First-principles data

Q: What does HSE06-D3(BJ)//r2SCAN+rVV10 give for the reaction [C5H9O2]* + MoCl5 → Cl* + [C5H9O2]MoCl4* at a full inhibitor layer of pivalic acid (bound by tBuCOOH + OH* → C5H9O2* + H2O; 3.6 per nm²) on a-Al$_{2}$O$_{3}$ (7.2 OH/nm²) (1.11 nm² supercell) (remark: not checked against measurements; from a constrained structure, not a true saddle; its electronic state is in doubt; one patch of a glass that a learned potential made; the slab has a lower form)?
A: The transition-state energy (relative to the separated reactants) is 3.22 eV and the activation barrier (from the adsorbed state) is 3.74 eV.